DFT results

Within r²SCAN, the (134̄1) surface plane of PZT 75/25 (space group R3m) is found to have an E_surf of 1.02 J m⁻². MgPtO₃ (space group R3c) (temperature: 300) was studied in r²SCAN, where its highest principal lattice thermal conductivity (LTC) at 300 K from an r2SCAN phonon BTE calculation equals 45.52 W m-1 K-1, its isotopically pure average lattice thermal conductivity at 300 K (r2SCAN, BTE) equals 40.28 W m-1 K-1, its four-phonon contribution to the total scattering rate of heat-carrying phonons at 300 K (BTE, r2SCAN) equals 2.6 %, its phonon MFP at 50% of cumulative κ_L at 300 K from the Boltzmann transport equation with r2SCAN equals 131.1 nm, its phononic thermal conductivity κ_ph parallel to the crystallographic a axis at 300 K from the BTE at the r2SCAN level equals 36.69 W m-1 K-1 and its lattice thermal conductivity along the b axis at 300 K (BTE, r2SCAN) equals 36.69 W m-1 K-1. Within r²SCAN, the (311) surface plane of CaLu₂O₄ (space group Fd3̄m) is found to have an E_surf of 1.45 J m⁻². MgZn₃N₂I₂ (space group Pbca) was studied in HSE06, where its calculated bandgap equals 3.07 eV. Sr5Al2Sb6 (space group Pbam) was studied in r2SCAN+rVV10, where its magnetization M equals 0.00 μ_B/atom. Within the Boltzmann equation for a metal (on r2SCAN's electron-phonon coupling, with PBEsol's spin-orbit correction), TiWN2 (space group P-6m2) (spin-orbit: if heavy) is found to have a resistivity due to phonon scattering at 300 K, calculated with the r2SCAN functional and any correction for spin-orbit interaction of 34.63 μΩ-cm, a lowest principal value of ρ_e-ph at 300 K from r2SCAN with any correction for spin-orbit interaction of 28.39 μΩ-cm, a resistivity anisotropy ρ_max/ρ_min (r2SCAN, with any spin-orbit correction) of 2.18, a r2SCAN electron mean free path at 300 K, including any spin-orbit correction of 19.1 nm, a Drude scattering time τ at 300 K of 55.9 fs and an electrical resistivity of a square nanowire 8 nm wide at 300 K (r2SCAN, with any SOC correction) of 78.0 μΩ-cm. ScMg₄Ag₃In₂ (space group P4/mmm) was studied in r²SCAN (remark: the magnetic order is undecided), where its largest local moment equals 0.40 μB, its magnetisation μ_0M equals 0.00 T, its magnitude of the spin polarization at the Fermi level equals 0.00 % and its energy gain of the FM state over the most stable alternative spin configuration equals -1 meV per magnetic atom. NaCa2Y2AsS4 (space group C2/m) was studied in TASK, where its calculated bandgap equals 1.43 eV. Within r²SCAN, Hf₄Ni₄Ga₂SbAs (space group C2) is found to have a magnetization M of 0.00 μ_B/atom. YTh2H6 (space group Immm) (spin-orbit: if heavy) was studied in the Boltzmann equation for a metal (on r2SCAN's electron-phonon coupling, with PBEsol's spin-orbit correction), where its resistivity due to phonon scattering at 300 K, calculated with the r2SCAN functional and any correction for spin-orbit interaction equals 10.45 μΩ-cm, its lowest principal value of ρ_e-ph at 300 K from r2SCAN with any correction for spin-orbit interaction equals 9.88 μΩ-cm, its resistivity anisotropy ρ_max/ρ_min (r2SCAN, with any spin-orbit correction) equals 1.17, its r2SCAN electron mean free path at 300 K, including any spin-orbit correction equals 23.4 nm, its Drude momentum relaxation time of electrons at 300 K in r2SCAN, with any spin-orbit coupling correction included equals 38.2 fs and its electrical resistivity of a square nanowire 8 nm wide at 300 K (r2SCAN, with any SOC correction) equals 25.0 μΩ-cm. ReB2-type ruthenium diboride (space group P6₃/mmc) (spin-orbit: if heavy) was studied in r²SCAN, where its logarithmic average phonon frequency ω_log equals 30.0 meV, its clean-limit London penetration depth (r2SCAN, with any spin-orbit correction) equals 67 nm, its intrinsic coherence length ξ_0 (r²SCAN, SOC-corrected where applicable) equals 69 nm, its spread of the SC gap Δ(k) over the FS (r2SCAN, incl. any SOC correction) equals 84 % and its λ × mean-squared phonon energy from r2SCAN (SOC correction included, if any) equals 988 meV². Within Boltzmann equation in r2SCAN, ZrSn₂O₆ (space group Pnnm) (temperature: 300) is found to have a r2SCAN direction-averaged lattice thermal conductivity κ_L at 300 K of 26.9 W m-1 K-1, a smallest principal value of the lattice thermal conductivity tensor at 300 K from the Boltzmann transport equation with r²SCAN of 19.54 W m-1 K-1, a κ_L,max/κ_L,min at 300 K (r2SCAN, BTE) of 1.93, a ⟨Γ/ω⟩ (phonon BTE, r2SCAN, 300 K) of 1.11 % and a wave-like tunneling fraction of the lattice thermal conductivity at 300 K from the Boltzmann transport equation with r2SCAN of 3.48 %. Within r²SCAN, the (102) surface plane of Zr₂CoCuGe₂ (space group I4̄2d) (no spin) is found to have an E_surf of 2.15 J m⁻². Within r²SCAN, CuCdZnAlTe4 (space group I-4) is found to have a r2SCAN electronic dielectric constant of 8.17. AlRe₂O₆ (space group P4₂/mnm) was studied in r²SCAN, where its magnetization M equals 0.00 μ_B/atom. Within r²SCAN, the (001) surface plane of Cs₄Na₄Sb (space group I4/m) (remark: perhaps lowered by a distortion) is found to have an E_surf of 0.06 J m⁻². Within r2SCAN+rVV10, NbReSe4 (space group Pmma) (temperature: 300) is found to have a c-axis lattice thermal conductivity at 300 K from the Boltzmann transport equation with r2SCAN of 34.01 W m-1 K-1. Within r²SCAN, TbAu₃In₂ (space group P6₃/mmc) is found to have a spectral bandwidth of optical hyperbolicity of 0.06 eV, a C*_ab of 4, a lightness L* of 87, a colour coordinate a* of 3, a CIE b* of -3 and a lowest plasma energy E_p over electric-field directions of 2.56 eV. Within strained cells' stresses (r2SCAN), RaTaNbSe4 (space group Pbcm) is found to have a P-wave modulus (AMSET input) of 108 GPa. hafnium tetrafluoride (space group I4/mmm) was studied in optB86b-vdW, where its E_f equals -3.78 eV atom⁻¹. As measured, HfF4 (monoclinic, C2/c) has a formation enthalpy of -461.4 kcal/mol (298 K). Within r²SCAN, Sc₄Co₂Cd₂In₃ (space group P2/m) (remark: the magnetic order is undecided) is found to have a magnetization M of 0.10 μ_B/atom. Within r2SCAN+rVV10, ZnGa₂ON₂ (space group P3m1) is found to have a crystallographic density D_x of 6.02 g/cm3, a decomposition energy (negative if stable) of 14 meV/atom and an atomization energy per atom of 4.39 eV atom⁻¹. ZnSi₂PN₅ (space group Cmc2₁) was studied in r²SCAN, where its bulk modulus B equals 157 GPa. SrPb₄Se₅ (space group I4/m) (temperature: 600, bands: hse06, carriers: holes, doping: 19) was studied in r2SCAN's bands fitted to HSE06's (with spin-orbit coupling), where its input bandgap (HSE06+SOC) equals 1.02 eV.